{"compound": "silver(I) bromide", "system": "2D sheet", "method": "DFT (PBEsol)", "ionization potential [eV]": 6.32}
{"compound": "Ga4Ho3Mn4", "space_group": "I-43m, no. 217", "method": "DFT (PBE)", "lattice parameter along the a axis [Å]": 7.497}
{"compound": "MgMnSe2", "space_group": "P-4m2, no. 115", "system": "at 1 GPa", "method": "DFT (PBE)", "volume strain ε_V [%]": -2.049}
{"compound": "Sr2HfRuO6", "space_group": "P4/mmm", "method": "SevenNet-l3i5 (machine-learned potential)", "incompressibility [GPa]": 173}
{"compound": "CoCu2Ni", "space_group": "Pmm2, no. 25", "method": "DFT (PBE)", "maximum distance from Co to its first-shell neighbors [Å]": 2.563}
{"compound": "MgZn2O3", "space_group": "Cm", "system": "-1.6% biaxial strain in the (001) plane", "method": "DFT-LDA", "maximum distance from O to its first-shell neighbors [Å]": 1.955, "strain perpendicular to the (001) plane [%]": 1.710}
{"compound": "WMoS2Se2", "space_group": "P-6m2", "system": "-1% biaxial strain in the (0001) plane", "method": "GFN1-xTB (tight binding)", "volume per atom [Å3/atom]": 17.9}
{"compound": "O5VW", "space_group": "I4mm, no. 107", "system": "on the lattice of SnWO5", "method": "DFT (PBEsol)", "mean density of states in a window of roughly ±0.2 eV centred on E_F [states/eV per atom]": 0.385, "DOS spin polarization near E_F [%]": 56.54, "maximum local spin moment [Bohr magnetons]": 0.783}
{"compound": "VNbSe4", "system": "sheet", "method": "DFT-LDA", "average nearest-neighbour interatomic distance [Å]": 2.482, "thickness excluding van der Waals radii [Å]": 3.321, "lattice parameter along the a axis [Å]": 3.318, "unit-cell parameter b [Å]": 5.744, "mean bond length between the Se site and its 3 nearest neighbours [Å]": 2.509}
{"compound": "In3P2Sb", "space_group": "I-4m2, no. 119", "system": "-1% biaxial strain in the (110) plane", "method": "PET-OMat-S (machine-learned potential)", "volume per atom [Å3/atom]": 29.3}
{"compound": "C2GaNb", "space_group": "P63mc, no. 186", "method": "DFT (PBEsol)", "volume per atom [Å3/atom]": 13.1}
{"compound": "lead zirconate titanate 50/50", "space_group": "Fm-3m, no. 225", "method": "SevenNet-l3i5 (machine-learned potential)", "lowest optical phonon frequency at Γ (imaginary shown as negative) [cm^-1]": -140.0}